Simulation summary

r2SCAN predicts that an In atom (bonded to 6 O; 3.08 Å from the defect) at interstitial H (charge -1; as a hydroxyl; nearest metals Ga at 2.3 Å, Ga at 2.5 Å, Zn at 2.8 Å, In at 2.9 Å and In at 3.0 Å) in amorphous InGaZnO4 (remark: such values missed their lab check, which had only other elements; a learned potential made the glass; it may ionize in a larger cell; metals trap two of the electrons, and in HSE06 such forms are almost never as stable as charge +1; includes a lasting rearrangement of the glass) has a ¹¹⁵In NQCC (C_Q) of -202 MHz and an EFG tensor asymmetry of 0.89.